DFT results

wurtzite ZnO(0001) surface hydroxylated with 5.6 OH/nm² at bridging sites, reaction MoO2Cl2 → MoO2Cl* + Cl* at a full inhibitor layer of (dimethylamino)trimethylsilane (bound by SiMe3(NMe2) + H* → SiC3H9* + C2H7N; 2.8 per nm²), less one molecule per cell,, 1.44 nm² cell / rev-vdW-DF2//r²SCAN+rVV10 (remark: not checked against measurements; the polar slab has an unscreened field) / transition-state energy (relative to the separated reactants): -1.57 eV / activation barrier (from the adsorbed state): 0.43 eV / shift of the transition-state energy by the inhibitor (inhibited less uninhibited surface, each at its best site): 1.38 eV / reaction energy (from the separated reactants to the adsorbed products): -2.29 eV
hydrogen-terminated 4H-SiC(0001) surface with one H bonded to each topmost Si, reaction Si-H* + Ru(dmbd)(CO)3 → Si-Ru(CO)3(dmbd·H)* (Ru(dmbd)(CO)3 = tricarbonyl(2,3-dimethylbutadiene)ruthenium), 0.98 nm² cell, gas at 10 Pa / transition-state theory on optB88-vdW//r²SCAN+rVV10 (remark: r2SCAN+rVV10 missed its lab check on sticking probabilities; on the hexagonally stacked one of this polytype's two terraces; the product can fall back, so it assumes a further step that takes 1 s; with estimated vibrations) / log10 of the net rate per site in s⁻¹, ignoring competing reactions (150 °C): -26.1 / log10 of the net rate per site in s⁻¹, ignoring competing reactions (250 °C): -23.6 / log10 of the net rate per site in s⁻¹, ignoring competing reactions (350 °C): -21.9 / log10 of the net rate per site in s⁻¹, ignoring competing reactions (450 °C): -20.7
methyl-functionalized amorphous SiO2 (model of SiOCH) with 2.8 Si-CH3/nm² and 1.4 OH/nm², reaction Ru(acac)2(CO)2 → Ru(acac)2(CO)* + CO (Ru(acac)2(CO)2 = bis(acetylacetonato)dicarbonylruthenium) at a full inhibitor layer of acetic acid (bound by AcOH + OH* → C2H3O2* + H2O; 0.7 per nm²), 1.45 nm² cell, gas at 10 Pa / transition-state theory on rev-vdW-DF2//r²SCAN+rVV10 (remark: not checked against measurements; crowded by its periodic images; one patch of a glass that a learned potential made; the slab may have a lower form; with estimated vibrations) / log10 of the net rate per site in s⁻¹, ignoring competing reactions (150 °C): -20.4 / log10 of the net rate per site in s⁻¹, ignoring competing reactions (250 °C): -17.2 / log10 of the net rate per site in s⁻¹, ignoring competing reactions (350 °C): -14.9
clean (100) surface of TiN, MoCl5 adsorbed on a full inhibitor layer of 1,3-diisopropylimidazol-2-ylidene (bound by IiPr → C9H15N2* + ½ H2; 1.7 per nm²), 1.78 nm² cell / transition-state theory on r²SCAN+rVV10 (remark: not checked against measurements; its electronic state is in doubt; with estimated vibrations) / Arrhenius activation energy of molecular desorption (400 °C): 4.30 eV / log10 of the prefactor of molecular desorption in s⁻¹ (400 °C): 18.7 / log10 of the rate constant of molecular desorption in s⁻¹ (250 °C): -22.7 / log10 of the rate constant of molecular desorption in s⁻¹ (400 °C): -13.5 / log10 of the rate constant of molecular desorption in s⁻¹ (550 °C): -7.6